First-principles data

With rVV10, we obtain for the Au-Sn-Bi compound AuSnBi in I4mm, No. 107 a formation energy of -0.01 eV per atom.
Calculations on NaSn2As2 in R-3m (+1.5% uniaxial strain along [1-100], other dimensions held) with DFT-PBEsol yield a mean distance to the nearest neighbour of 2.773 Å, a shortest distance from Sn to its first shell of neighbours of 2.694 Å and a longest distance from Sn to its first shell of neighbours of 2.700 Å.
Calculations on perfluoronaphthalene (C10F8) with HSE06+D3(BJ) yield a calculated band gap of 4.01 eV.
Calculations on anatase HfO2 in I41/amd with mBJ yield a calculated band gap of 6.14 eV. When HfO2 (monoclinic, P21/c) is measured, the band gap is 5.8 eV.
With OFR2, we obtain for MgNOSc in Pbcm, No. 57 a formation energy of -2.35 eV per atom.
With TM, we obtain for cadmium indium sulfide (CdIn2S4) in R3m, No. 160 (remark: doubtful: it includes the strain energy of another functional's geometry) a formation energy of -0.57 eV per atom.
With DFT-PBEsol, we obtain for PbOsF6 in R-3m a lowest optical phonon at the zone centre (negative if imaginary) of -38.78 cm⁻¹.
With vdW-DF2, we obtain for ZrTlAl2 in P4/mmm an elastic constant C33 of 95.67 GPa, an elastic constant C44 of 21.89 GPa and a Poisson's ratio (Hill average) of 0.375.
Calculations on C4H6Cl10Si4 in P-1, No. 2 with DFT (LDA) (remark: doubtful: it includes the strain energy of another functional's geometry) yield a formation energy of -0.85 eV per atom.
Calculations on the Zn-Sn compound Zn6Sn in R-3m, No. 166 with LAK (remark: doubtful: it includes the strain energy of another functional's geometry) yield a formation energy of 0.19 eV per atom.
With r2SCAN+rVV10, we obtain for AgCuSe6 in C2/m (-2% biaxial strain in the (100) plane) a lattice constant a of 14.90 Å, a lattice constant b of 3.683 Å, a lattice constant c of 7.078 Å, a density of 5.576 g/cm³, a mean distance to the nearest neighbour of 2.373 Å and a shortest distance from Ag to its first shell of neighbours of 2.644 Å.
Calculations on rubidium potassium cadmium oxide (RbKCdO2) in I4mm, No. 107 (-3% biaxial strain in the (001) plane) with DFT (LDA) yield a hole mass (harmonic mean over directions) of 1.958 m_e.
With PET-MAD-S 1.6 (machine-learned potential), we obtain for indium gallium telluride (In5GaTe8) in I-4, No. 82 (+1.5% uniaxial strain along [001]) a volume of 33.2 Å³ per atom.
Calculations on AlO8RbSe2 in P-3m1, No. 164 (at 12 GPa) with DFT-PBEsol yield an electron effective mass of 0.52 electron masses.
With LAK, we obtain for thortveitite-type Ge2O7Sc2 a volume of 12.8 Å³ per atom.
With DFT-PBEsol, we obtain for PdAs2O6 in P-31m (+1% biaxial strain in the (10-10) plane) a density of states within about 0.2 eV of the Fermi level of 0.443 states/eV per atom, an energy relative to the unstrained cell of 1.439 meV/atom and a mean in-plane stress, positive in tension of 2.313 GPa.